First-principles data

Within AM05, a (001)-oriented Zn3CuPt surface (C2/c) (t_film = 8.7 Å) (remark: doubtful: it includes the strain energy of another functional's geometry) is found to have a surface energy of 1.55 J/m2.

Within DFT (r2SCAN), Ga2Cu3Y2 (C2/m) is found to have a density of states within about 0.4 eV of the Fermi level of 0.486 states/eV per atom, a shear modulus (Hill average) of 42.33 GPa, a Young's modulus (Hill average) of 109.9 GPa, a Poisson's ratio (Hill average) of 0.298, a longitudinal speed of sound in a polycrystal of 4.664 km/s and a transverse speed of sound in a polycrystal of 2.502 km/s.

Within DFT (r2SCAN), Sc substituting for Ca in Ca2MgPd3Sb4 (P-4m2) (1 in 8) is found to have a lattice constant a of 4.389 Å, a lattice constant c of 11.94 Å, a mean distance from the doped site to its 16 nearest neighbours of 3.516 Å and a change in volume per atom of -0.804 %.

Ag2CuAsS4 (C2) was studied in WC (remark: doubtful: it includes the strain energy of another functional's geometry), where its energy of mixing from Cu3AsS4 and Ag3AsS4 in the I-42m structure equals -6.059 meV/atom.

a (110)-oriented CdLi2Sb surface (Fm-3m) (t_film = 4.7 Å) was studied in DFT (r2SCAN), where its theoretical band gap equals 0.00 eV.

Within r²SCAN+rVV10, a (110)-oriented In3Zr5 surface (Fmmm) (t_film = 10.2 Å) (remark: doubtful: it includes the strain energy of another functional's geometry) is found to have a surface energy of 1.63 J/m2.

Al4Ir7RuTi4 (C2/m) (short dopant–dopant distance) was studied in SOGGA, where its density of states within about 0.4 eV of the Fermi level equals 0.310 states/eV per atom.

Within optB88-vdW, a (0001)-oriented Sn3Co2 surface (P6_3/mmc) (t_film = 18.9 Å) is found to have a work function of 4.18 eV.